Simulation summary

normal-density SiO2 continuous random network generated by bond switching, one Ar atom, at the bottleneck of one simulation cell, within a ring of 8 Si and 8 O, centered 2.03 Å from the nearest atom of the unperturbed glass, shortest contact Ar···O 2.62 Å / r2SCAN+rVV10 (remark: the glass is a bond-switching model) / jump distance 6.1 Å / maximum net displacement of a glass atom in the jump over the barrier 0.1 Å / energy barrier for that single jump from its higher-energy side at coarser settings 1.45 eV / single-hop migration barrier from the deeper site (coarser settings) 1.45 eV